compound; space group; functional; remark; result
Au4Zn5Al; C2/m; r2SCAN; -; "reflectivity at 450 nm 73 %; reflectivity at 550 nm 75 %; reflectivity at 633 nm 78 %; reflectivity at 650 nm 79 %"
BaCa5Zn6; Cmmm; r2SCAN; -; "plasma energy 4.06 eV; rms band velocity at the Fermi level 4.88 ×10⁵ m/s; λ × ρ0 16.5 ×10⁻¹⁶ Ω m²; smallest principal plasma frequency 3.47 eV; maximum plasma frequency 4.52 eV; ρ0λ along the best axis 14.0 ×10⁻¹⁶ Ω m²"
tetragonal Ca8AgN4; I4/m; r2SCAN; -; bulk modulus 50 GPa
hexagonal HfTaCAs; P-6m2; r2SCAN; -; "imaginary part of the interband dielectric function at 3 eV 14; imaginary part of the interband dielectric function at 5 eV 9.8"
rhombohedral Rb2ScV3F12; R-3m; r²SCAN+U; -; formation energy from the elements -3.38 eV atom⁻¹
triclinic K2GeTe3; P-1; r²SCAN+rVV10; -; "shortest Ge–Te bond length 2.54 Å; shortest K–Te bond length 3.48 Å"
rhombohedral HgAsP; R3m; r²SCAN+rVV10; -; "elastic tensor component C11 100 GPa; elastic tensor component C12 22.7 GPa; elastic tensor component C13 11.2 GPa; elastic tensor component C33 29.2 GPa; elastic tensor component C44 4.4 GPa; elastic tensor component C14 0.7 GPa"
monoclinic Ca2Rh2Si; C2/c; r2SCAN; metallic, and in good metals electrons carry most of the heat; "B/G 2.62; longitudinal wave speed cL 4.81 km s⁻¹; shear wave velocity 2.42 km s⁻¹; average sound velocity 2.71 km s⁻¹; Debye temperature TD 297 K; glass limit of κ_lat 0.73 W/m-K"
rhombohedral HgUBr3; R-3; r²SCAN+rVV10 shifted to the HSE06 gap; -; "computed absorption onset energy minus bandgap 0.02 eV; direct absorption onset at α = 10 μm⁻¹ 2.69 eV; α_dir(589 nm) 0.00 per μm; ideal solar cell efficiency for a 0.5 μm thick absorber with direct absorption only 11.3 %"
tetragonal Hf3Co5B2; P4/mbm; r2SCAN; -; "N(EF) with SOC 0.29 per eV per atom; cohesive energy Ec including the spin-orbit interaction 5.85 eV atom⁻¹"
B2 TiIr; -; r2SCAN; -; "mean atoms-in-molecules (AIM) basin volume for Ti 8.9 Å3; mean atoms-in-molecules (AIM) basin volume for Ir 21.1 Å3"
orthorhombic URe2; -; r2SCAN; -; "shear modulus 29.7 GPa; elastic modulus 84.8 GPa; Poisson's ratio ν 0.43; mass density 18.6 g cm⁻³; bulk modulus 184 GPa; universal anisotropy 2.5"
SrMoF6; P312; r²SCAN+U shifted to the HSE06 gap; -; "ordinary index no at 589 nm (E ⊥ c) 1.52; refractive index n in the crystallographic c direction at λ = 589 nm 1.55"
AgBi5S8; F-43m; r²SCAN+rVV10; -; bulk modulus 58 GPa
orthorhombic Pd5Pt6In; Immm; r2SCAN; -; "In 5p PDOS per atom integrated over occupied states 2.1; occupied In 5p band centre relative to EF -4.41 eV"
orthorhombic CaIrIn4; Pmma; r2SCAN; -; resistivity × MFP, worst axis 40.8 ×10⁻¹⁶ Ω m²
tetragonal Ba2CuH5; I4mm; HSE06; -; computed energy band gap 0.00 eV
rhombohedral SrCaBiI; R-3m; r²SCAN+rVV10; -; "electron effective mass mn* (density of states) 2.0 m0; 300 K effective density of conduction-band states NC 7.2e+19 per cm³; energy distance from the lowest conduction band to the next 0.47 eV; hole effective mass 3.6 m0; hole DOS effective mass 5.0 m0; effective valence band density of states (300 K) 2.8e+20 per cm³"
orthorhombic Ba2MgIn3; Fmmm; r2SCAN; -; "Ba 5d projected DOS at the Fermi level (states/eV per Ba atom) 0.45; In 5s projected DOS at the Fermi level (states/eV per In atom) 0.008; In 5p projected DOS at the Fermi level (states/eV per In atom) 0.39"
trigonal PbCd2Cl6; P-31m; r²SCAN shifted to the HSE06 gap + SOC; -; "ordinary index no at 589 nm (E ⊥ c) 2.02; refractive index n in the crystallographic c direction at λ = 589 nm 2.00"
monoclinic K2UTiS6; Cm; r2SCAN; -; "shortest Ti–S bond length 2.26 Å; shortest U–S bond length 2.48 Å; shortest K–S bond length 3.33 Å"
rhombohedral Pd12Cu6In; R-3; r2SCAN; -; "Pd 4d PDOS per atom integrated over occupied states 9.4; occupied Pd 4d band centre relative to EF -2.56 eV; Cu 3d PDOS per atom integrated over occupied states 9.8; occupied Cu 3d band centre relative to EF -2.08 eV; In 5s PDOS per atom integrated over occupied states 1.1; occupied In 5s band centre relative to EF -6.57 eV"
monoclinic AgGeNbO5; C2/c; r²SCAN shifted to the HSE06 gap; -; "refractive index along a* (λ = 589 nm) 2.10; refractive index at 589 nm for light polarized along b 2.11; refractive index n in the crystallographic c direction at λ = 589 nm 2.22"
monoclinic Rh3Ir7; C2/m; r2SCAN; -; "reflectivity at 450 nm 77 %; reflectivity at 550 nm 77 %; reflectivity at 633 nm 77 %; reflectivity at 650 nm 77 %"
triclinic ZnSb2O3Br2; P-1; HSE06; -; computed energy band gap 3.71 eV
Ba2Pd4AuIn3; P-4m2; r2SCAN; -; mass density 8.50 g cm⁻³
rhombohedral NaLi6BiO6; R-3m; r2SCAN; -; formation energy from the elements -1.80 eV atom⁻¹
monoclinic CsLaTiS4; P2_1/m; r²SCAN+rVV10; -; CBM effective mass 2.90 m0
LaMg3In4; P4/mmm; r2SCAN; -; "reflectivity at 450 nm 70 %; reflectivity at 550 nm 73 %; reflectivity at 633 nm 76 %; reflectivity at 650 nm 76 %"
monoclinic KNa2TlCl4; P2/m; r²SCAN+rVV10; -; "Bader partial charge averaged over K sites 0.85 e; Bader partial charge averaged over Na sites 0.88 e; Bader partial charge averaged over Tl sites 0.70 e; Bader partial charge averaged over Cl sites -0.83 e"
tetragonal FrMnAs; P4/nmm; r²SCAN+rVV10; -; "Vzz at the Fr nucleus 4.61 ×10²¹ V/m²; η of the EFG at Fr 0.00; Vzz at the Mn nucleus 2.61 ×10²¹ V/m²; η of the EFG at Mn 0.00; magnitude of the Mn quadrupole coupling constant 20.8 MHz; maximum manganese nuclear quadrupole resonance (NQR) frequency 6.25 MHz"
hexagonal Rb2LaF6; P-62m; r2SCAN; -; formation energy from the elements -3.28 eV atom⁻¹